Simulation summary

## pristine m-HfO2(-111) surface, band of the Hf-Cl stretch of Cl bonded to Hf (one mode per cell) at the reacting site after the step HfCl3* → HfCl2* + Cl* (earlier: HfCl4 dissociates at its bond to Cl), lateral cell size 1.3 nm²
r2SCAN+rVV10 results
remark: the product may have lower forms
mean bond length ⟨r⟩ of the stretching bonds: 2.332 Å
bond-projected interatomic force constant in Cartesian coordinates: 14.8 eV/Å²

## α-cristobalite SiO2(101) surface with 4.9 single silanol groups per nm², band of the antisymmetric C-H stretch of CH3 bonded to N (the higher in wavenumber of 2 such; 4 modes per cell) at the reacting site after the step O-SiMe3* + SiH(NMe2)3 → O-SiH(NMe2)2* + SiMe3(NMe2) (earlier: SiMe3(NMe2) binds at O-H and loses NMe2 as HNMe2), lateral cell size 1.6 nm²
rev-vdW-DF2 results
remark: the product may have lower forms
mean bond length ⟨r⟩ of the stretching bonds: 1.101 Å

## Si(100)-2×1 saturated with one OH and one H per dimer (OH groups aligned on one side of the row), band of the Si-O stretch of OH bonded to Si (3 modes per cell) at the reacting site before the step O-H* + HfCl4 → O-HfCl3* + HCl, lateral cell size 1.2 nm²
rev-vdW-DF2 results
mean bond length ⟨r⟩ of the stretching bonds: 1.685 Å

## a-Si3N4 surface model with NH2 and NH terminations (areal densities of 4.3 and 4.3 nm⁻², respectively), band of the antisymmetric N-H stretch of NH2 bonded to Si (the higher in wavenumber of 2 such; one mode per cell) at the reacting site before the step N-H* + HfCl4 → N-HfCl3* + HCl, lateral cell size 1.2 nm²
DFT (PBEsol) results
remark: one small patch, and a learned potential made the glass
mean bond length ⟨r⟩ of the stretching bonds: 1.022 Å

## Si0.5Ge0.5(100) with OH on the Si atom and H on the Ge atom of every dimer, alternating sides along the row, band of the Ge-H stretch of GeH bonded to Ge and two Si (one mode per cell) at the reacting site after the step O-H* + MoO2Cl2 → O-MoO2Cl* + HCl, lateral cell size 1.2 nm²
rev-vdW-DF2 results
remark: one random arrangement of the alloy; the product may have lower forms
mean bond length ⟨r⟩ of the stretching bonds: 1.548 Å

## fluorinated α-Al2O3(0001), with 15.3 bridging F per nm², band of the symmetric Al-F stretch of F bonded to two Al (mixed with the skeletal bend at Al bonded to three F and three O; one mode per cell), 1.4 nm² cell
rev-vdW-DF2 results
mean bond length ⟨r⟩ of the stretching bonds: 1.793 Å

## hydroxylated h-La2O3(0001) (10.0 OH nm⁻²), band of the Hf-O stretch of OH bonded to Hf and two La (mixed with the skeletal bend at La bonded to eight O; one mode per cell) at the reacting site before the step O-HfCl3* + H2O → O-HfCl2(OH)* + HCl (earlier: HfCl4 binds at O-H and loses Cl as HCl), lateral cell size 1.2 nm²
r2SCAN+rVV10 results
remark: one of several forms of this termination
mean bond length ⟨r⟩ of the stretching bonds: 2.106 Å
bond-projected interatomic force constant in Cartesian coordinates: 6.9 eV/Å²
band composition (share of the assigned motion): 39 %

## bare Mo(110) surface, band of the symmetric Mo-C stretch of CH bonded to two C and two Mo (mixed with the skeletal bend at CH bonded to two C and two Mo; Mo-C stretch of CH bonded to two C and Mo; one mode per cell) at the reacting site before the step C5H5* + H* → CpH (earlier: CpH dissociates at a bond to H), lateral cell size 1.1 nm²
r2SCAN+rVV10 results
mean bond length ⟨r⟩ of the stretching bonds: 2.376 Å
bond-projected interatomic force constant in Cartesian coordinates: 2.5 eV/Å²
band composition (share of the assigned motion): 31 %